* dissociation of adsorbed CHC into adsorbed C2 and H on F-precovered Ru(0001) (11.8 F atoms per nm²), slab cell with a surface area of 1.02 nm²: harmonic transition-state theory on rev-vdW-DF2 (remark: this method missed its lab check on clean surfaces' barriers; the layer rearranges into a higher form than its reference, and a lower one may exist) log10 of the backward rate constant in s⁻¹ (300 °C, per site at unit coverages) 8.1